{"compound": "amorphous oxide with a metal composition of In:Ga:Zn = 2:3:1", "system": "H atom (of a hydroxyl; nearest O at 0.974 and 2.18 Å; its O has Ga at 1.97 Å (which has 5 O), Ga at 1.97 Å (5 O)) at interstitial H (charge +1; as a hydroxyl; nearest metals Ga at 2.4 Å, Ga at 2.5 Å, Ga at 2.9 Å, Ga at 2.9 Å and In at 3.4 Å)", "method": "LAK on r2SCAN geometries", "remark": "such values missed their lab check, which had only other elements; a learned potential made the glass", "C_Q(²H) [MHz]": 0.272, "EFG tensor asymmetry": 0.04}
{"compound": "amorphous Ga-Zn oxide (Ga:Zn = 2:1)", "system": "H atom (of a hydroxyl; nearest O at 0.969 and 2.23 Å; its O has Ga at 1.88 Å (which has 5 O), Zn at 2.01 Å (3 O)) at interstitial H (charge -1; as a hydroxyl; nearest metals Ga at 2.4 Å, Zn at 2.5 Å, Zn at 3.1 Å, Ga at 3.1 Å and Zn at 3.2 Å)", "method": "LAK on r2SCAN geometries", "remark": "such values missed their lab check, which had only other elements; a learned potential made the glass; it may ionize in a larger cell; metals trap two of the electrons", "C_Q(²H) [MHz]": 0.288, "EFG tensor asymmetry": 0.06}
{"compound": "Ga-Zn-O in the amorphous phase (Ga:Zn at. ratio 1:2)", "system": "H atom (neighbours Zn at 1.65 Å (which has 3 O), Zn at 1.66 Å (3 O); nearest O at 2.86 and 2.92 Å) at an O vacancy holding one H (charge +1; as H on metal; the missing O was bonded to 1 Ga and 3 Zn; nearest metals Zn at 1.8 Å, Zn at 1.9 Å, Zn at 2.8 Å, Ga at 3.0 Å and Zn at 3.2 Å)", "method": "LAK on r2SCAN geometries", "remark": "such values missed their lab check, which had only other elements; a learned potential made the glass; includes a lasting rearrangement of the glass; the sign means little, as η is near 1", "C_Q(²H) [MHz]": -0.048, "EFG tensor asymmetry": 0.91}
{"compound": "Ga-Zn-O in the amorphous phase (Ga:Zn at. ratio 1:1)", "system": "H atom (neighbours Zn at 1.68 Å (which has 4 O), Zn at 1.73 Å (4 O); nearest O at 2.52 and 2.59 Å) at interstitial H (charge -1; as H on metal; nearest metals Zn at 1.7 Å, Zn at 1.7 Å, Ga at 2.6 Å, Ga at 3.0 Å and Zn at 3.4 Å)", "method": "DFT-r2SCAN", "remark": "such values missed their lab check, which had only other elements; a learned potential made the glass; the structure isn't a minimum in HSE06; usually not the lowest form at this charge; the sign means little, as η is near 1", "C_Q(²H) [MHz]": -0.036, "EFG tensor asymmetry": 0.94}